DFT results

Within r²SCAN, BaB₂O₄ (barium metaborate) (No. 74) is found to have an electron effective mass along b of 0.96 m₀, an electron effective mass along a of 1.3 m₀ and an electron effective mass m_e* along the c direction of 2.5 m₀.
Within r²SCAN, Ga₃Ru₆Mn₆Ge (No. 166) is found to have an average net Bader charge per Mn atom of 0.56 e, an average net Bader charge per Ru atom of -0.69 e, an average net Bader charge per Ga atom of 0.19 e and an average net Bader charge per Ge atom of 0.19 e.